bare Ru(0001), one impact of a neutral 15 eV Ar atom, incident along the normal, aimed at a point 0.1 Å from the middle of the widest gap between the top atoms, on a line that passes 1.46 Å from Ru at the top and 1.58 Å from Ru at the top, slab at 0 K, at the moment of the greatest force on the projectile
functional: RPBE on r2SCAN geometries
remark: not checked against measurements; one trajectory, not a mean
system potential energy measured from that of the unperturbed target and the free projectile: 11.77 eV

antipolar orthorhombic (Pbca) Hf0.5Zr0.5O2 with Ce on 6.25% of the cation sites, clamped to the polar phase's (111) plane at +3% biaxial strain, in its own lowest orientation, one quasi-random Hf15Zr15Ce2O64 cell
functional: r²SCAN
remark: not checked against measurements
ΔE relative to the polar Pca2_1 film: 5.2 meV per formula unit

adsorbate-free Mo(110), O atom (in C5MoO5; bonded to C, and to 2 Mo of the surface) of the adsorbed product of the step Mo(CO)6 → Mo(CO)5* + CO*, adsorbed at a surface density of 0.89 × 10¹⁴ per cm²
functional: PBEsol ΔSCF on r2SCAN+rVV10 geometries
remark: not checked against measurements; the product may have lower forms
O 1s XPS chemical shift (work function of the adsorbate-free surface added) from O bound to C in gas-phase molybdenum hexacarbonyl: -3.58 eV

substitutional N at the O site in a-InGaZnO with In:Ga:Zn = 4:2:3, O site with Zn–O = 1.94 Å and In–O = 2.12, 2.24, 2.28 Å before defect formation
functional: HSE
remark: a learned potential made the glass; not checked against measurements, and a related check on crystals missed; a single hole may be bound too weakly; one site in one model
transition level ε(+/0) measured down from the CBM: 0.62 eV
transition level ε(0/-) measured down from the CBM: 0.98 eV
transition level ε(+/0) measured from the VBM: 1.46 eV
transition level ε(0/-) measured from the VBM: 1.11 eV

bare TiN(100) versus amorphous SiO2 with 4.1 OH per nm², initial uptake of bis(cyclopentadienyl)ruthenium after the inhibitor (dimethylamino)trimethylsilane (100 Pa; a layer with a one-molecule gap in each cell wherever it stays), precursor at 10 Pa
functional: transition-state theory on r2SCAN+rVV10 (no better than guessing on published processes)
remark: this method missed its lab check on sticking probabilities; first steps on ideal surfaces, not a film's selectivity; one patch of a glass that a learned potential made; the limits are for a further step that takes 1 s or no time; the slab has a lower form; this approach missed its lab check on selectivity; uptake on SiO2 may be too high; uptake on TiN(100) may be too high
lower limit of the base-10 logarithm of the rate of uptake on TiN(100) relative to that on SiO$_{2}$ at 150 °C: 11.9
lower limit of the base-10 logarithm of the rate of uptake on TiN(100) relative to that on SiO$_{2}$ at 250 °C: 9.6
upper limit of lg(R_TiN(100)/R_SiO$_{2}$) at T = 150 °C: 17.9
upper limit of lg(R_TiN(100)/R_SiO$_{2}$) at T = 250 °C: 14.5

gas-phase dissociative electron attachment e⁻ + ZrCp(NMe2) → Zr(NMe2)⁻ + Cp
functional: PBE0-D3(BJ)//ωB97X-D3(BJ)
remark: not checked against measurements
thermochemical onset at 0 K: 4.01 eV

amorphous indium gallium zinc oxide with an atomic ratio of In:Ga:Zn = 2:2:1, O atom (bonded to 1 In, 1 Ga and 1 Zn; 2.49 Å from the defect) at interstitial H (charge -1; as a hydroxyl; nearest metals Zn at 2.5 Å, Ga at 2.5 Å, In at 2.8 Å, Zn at 2.8 Å and In at 3.0 Å)
functional: r²SCAN
remark: not checked against measurements; a learned potential made the glass; metals trap two of the electrons, and in HSE06 such forms are almost never as stable as charge +1; without the cell's charged background, about 0.2 eV higher per unit of positive charge; with the core hole its sign may differ
initial-state O 1s core-level binding energy shift relative to the O average in the defect-free film: -0.12 eV
initial-state contribution to the O 1s binding energy shift, referenced to the same atom with no defect present: -0.05 eV

Al surface vacancy on CuAl(11$\bar{1}$) (C2/m, Al-terminated), topmost atoms moved to the most stable positions found in the ideal cut's cell, axes with β = 125°
functional: r²SCAN
remark: this method missed its lab check on pure metals' adatoms; this form of the face wouldn't be stable in equilibrium; the path runs obliquely to this direction
activation energy for migration along [1$\bar{1}$0]: 0.88 eV
E$_{f}$ + E$_{m}$, diffusion ∥ [1$\bar{1}$0], stoichiometric, 300 °C: 1.10 eV
hopping barrier across [1$\bar{1}$0]: 0.88 eV
ΔE$_{f}$ + ΔE$_{m}$ for diffusive transport perpendicular to [1$\bar{1}$0], stoichiometric crystal at 300 °C: 1.10 eV

cleavage of hydrogen from surface-bound CH$_{2}$CCH$_{2}$, with CH$_{2}$CCH and H both staying adsorbed, on RuAl(100) terminated by aluminum
functional: rev-vdW-DF2
remark: not checked against measurements
Δ$_{r}$E for separately adsorbed species: 0.31 eV

a free-standing (111) film of 3 cation layers cut from polar orthorhombic (Pca21) HfO2, polar axis c, 1×2 cell, with 1 × (O²⁻ added on the positive face and O²⁻ taken off on the negative face) per 90 Å² cell
functional: PBEsol on r2SCAN+rVV10 geometries
remark: not checked against measurements
surface energy (mean of both faces): 1.35 J/m²
excess energy over the monoclinic bulk crystal (space group P21/c): 689.7 meV per cation
E$_{rel}$ of the parent crystal (reference: bulk monoclinic P21/c): 60.0 meV per cation
ΔE per added surface charge pair vs. the bare slab (ΔE < 0 is favorable): 0.023 eV
E$_{vac}$(P+ face) − E$_{vac}$(P− face): 0.19 eV

dissociative electron ionisation of an isolated TiOBr$_{2}$ molecule giving neutral TiBr$_{2}$, O⁺ and 2 outgoing electrons
functional: CCSD(T)//ωB97X-D3(BJ)
remark: not checked against measurements; a large triples correction
thermochemical onset at 0 K: 20.32 eV

hexagonal GaN (gallium nitride) (P6$_{3}$mc, #186), O substituting for N at a mixed (a+c) threading dislocation, Burgers vector b = 1/3⟨11-23⟩, ξ ∥ [0001], glide plane (1$\bar{1}$00), most stable core structure found, defect spacing of 10.4 Å along the dislocation line
functional: HSE06 on r2SCAN geometries
remark: the same calculation in r2SCAN missed its lab check in Si; may not be converged with the cell's size
binding energy to the dislocation in charge state +1 (positive = attractive): 1.36 eV